DFT results

optB88-vdW//rev-vdW-DF2 run on hafnium iodide HfI4 (C2/c, no. 15) (remark: not checked against measurements; has imaginary modes) finished: harmonic enthalpy of formation at 298 K (from solid Hf and I2 gas at 1 bar) = -1.276 eV/atom